DFT-HSE06 run on O_i in amorphous InGaZnO₄, at a site where it rests at charge 0 as a peroxide ion, with O bonded to Ga at 2.00 Å, Zn at 2.28 Å, and O bonded to Ga at 1.93 Å, Zn at 2.14 Å, In at 2.43 Å (remark: a learned potential made the glass; not checked against measurements, and a related check on crystals missed; a single hole may be bound too weakly; one site in one model) finished: effective correlation energy U = -0.43 eV
HISS run on O interstitial (O_i) near the interface, o-Hf₀.₅Zr₀.₅O₂(100) on a-SiO₂, 0.4 Å into the orthorhombic Hf0.5Zr0.5O2 from interface 1, bonded to 1 Hf + 2 O at charge +2, bonded to 1 Hf + 1 Si + 1 Zr at charge -2 (remark: one site in one model; the defect moves or rebonds away from this site; its depth differs with its charge; the same calculation in HSE06 missed its lab check) finished: defect effective U parameter centered on charge state +1 = 0.17 eV, defect effective U parameter centered on charge state 0 = 1.16 eV
DFT-HSE06 run on V_O near the a-La₂O₃/a-HfO₂ interface, 2.3 Å into the amorphous La2O3 from interface 1, at a site bonded to 4 La (remark: one site in one model; includes a wider rearrangement of the stack; this method missed its lab check) finished: defect effective U parameter centered on charge state 0 = 0.33 eV
TASK run on Al vacancy near the interface of SiO₂ on the polar faces of Al₀.₂₅Ga₀.₇₅N, 0.6 Å into the Al0.25Ga0.75N from interface 1, the metal face, (0001), of Al0.25Ga0.75N against SiO2, at a site bonded to 3 N + 1 O (remark: one site in one model; the same calculation in HSE06 missed its lab check) finished: defect effective U parameter centered on charge state -2 = 0.83 eV
TASK run on vacancy on the Ga site near the interface of HfO₂ and GaAs (110), 3.3 Å into the GaAs from interface 2, the lower (110) face of GaAs against HfO2, at a site bonded to 4 As (remark: one site in one model; a broken-symmetry spin state; the same calculation in HSE06 missed its lab check) finished: defect effective U parameter centered on charge state -1 = 0.29 eV, defect effective U parameter centered on charge state -2 = 0.31 eV
DFT-r2SCAN run on Te on Si's site near the interface of pseudomorphic Si0.75Ge0.25 on Si(001), 2.1 Å into the Si0.75Ge0.25 from interface 1, at a site bonded to 4 Si (remark: one site in one model; includes a wider rearrangement of the stack; the same calculation in HSE06 missed its lab check) finished: defect effective U parameter centered on charge state +1 = 0.22 eV
HISS run on near-interface Si vacancy, ZrO₂/SiO₂ on (001) Si, 7.2 Å into the Si from interface 1, the upper (001) face of Si against SiO2, at a site bonded to 4 Si (remark: one site in one model; a nearby site is lower; a lower state of another sort isn't counted; the defect moves or rebonds away from this site; the same calculation in HSE06 missed its lab check) finished: defect effective U parameter centered on charge state 0 = 0.10 eV
TASK run on normal Ge-Ge bond near the interface between nitrided GeO₂ and Ge(001), 0.1 Å into the amorphous GeO2 from interface 2, at a site bonded to 3 Ge + 1 O (remark: one site in one model; not converged with the cell's size; the same calculation in HSE06 missed its lab check) finished: defect effective U parameter centered on charge state -1 = -1.38 eV
DFT-r2SCAN run on N vacancy close to the Al₀.₂₅Ga₀.₇₅N(0001)/Al₂O₃ interface, 6.1 Å into the Al0.25Ga0.75N from interface 2, the N face, (000-1), of Al0.25Ga0.75N against Al2O3, at a site bonded to 4 Ga (remark: one site in one model; not converged with the cell's size; the same calculation in HSE06 missed its lab check) finished: defect effective U parameter centered on charge state +2 = 0.04 eV
DFT-r2SCAN run on extra O atom at an interstitial site near the SiO₂/Si₃N₄ interface, 3.0 Å into the amorphous SiO2 from interface 1, bonded to 2 Si at charge 0, bonded to 2 Si at charge -2 (remark: one site in one model; the defect moves or rebonds away from this site; not converged with the cell's size; its depth differs with its charge; the same calculation in HSE06 missed its lab check) finished: defect effective U parameter centered on charge state -1 = 0.02 eV
HSE06 (relaxed in HSE06) run on self-trapped holes (a peroxide at charge +2) in amorphous In-Ga oxide (In:Ga = 1:5), on atoms within a few Å of an O site at the top of the valence band, originally bonded to Ga at 1.85 Å, Ga at 1.90 Å, In at 2.23 Å (remark: a learned potential made the glass; not checked against measurements, and a related check on crystals missed; one site in one model) finished: effective correlation energy U = -0.58 eV
HISS run on a Ga vacancy near the interface of SiO2 on GaN(1-100), 3.4 Å into the GaN from interface 2, at a site bonded to 4 N (remark: one site in one model; the defect moves or rebonds away from this site; a broken-symmetry spin state; the same calculation in HSE06 missed its lab check) finished: defect effective U parameter centered on charge state +2 = -0.85 eV, defect effective U parameter centered on charge state +1 = 0.92 eV
HISS run on interstitial O near the interface of SiO₂ on the polar faces of 4H-SiC, 5.0 Å into the amorphous SiO2 from interface 2, the C face, (000-1), of 4H-SiC against SiO2, bonded to 2 Si at charge 0, bonded to 2 Si at charge -2 (remark: one site in one model; includes a wider rearrangement of the stack; the defect moves or rebonds away from this site; not converged with the cell's size; its depth differs with its charge; the same calculation in HSE06 missed its lab check) finished: defect effective U parameter centered on charge state -1 = 0.11 eV
TASK run on N_O defect near the interface between amorphous HfO₂ and the amorphous InGaZn₄O₇ beneath it, 1.7 Å into the amorphous HfO2 from interface 2, at a site bonded to 3 Hf (remark: one site in one model; includes a wider rearrangement of the stack; not converged with the cell's size; its depth differs with its charge; the same calculation in HSE06 missed its lab check) finished: defect effective U parameter centered on charge state +3 = -1.69 eV, defect effective U parameter centered on charge state +2 = 0.29 eV, defect effective U parameter centered on charge state +1 = 0.47 eV
TASK run on near-interface In vacancy at Al₂O₃ on In-terminated InP(001), 1.2 Å into the InP from interface 1, the upper cation-terminated (001) face of InP against Al2O3, at a site bonded to 2 O + 2 P (remark: one site in one model; the defect moves or rebonds away from this site; includes a wider rearrangement of the stack; not converged with the cell's size; a charge may be bound only by the small cell; the same calculation in HSE06 missed its lab check) finished: defect effective U parameter centered on charge state +2 = -0.50 eV, defect effective U parameter centered on charge state +1 = 1.25 eV
HISS run on an O vacancy near the interface of HfO2/SiO2 on Si(001), 3.6 Å into the amorphous HfO2 from interface 3, the second interface of SiO2 with HfO2, at a site bonded to 3 Hf (remark: one site in one model; not converged with the cell's size; a lower structure may be missing; the same calculation in HSE06 missed its lab check) finished: defect effective U parameter centered on charge state +1 = -0.02 eV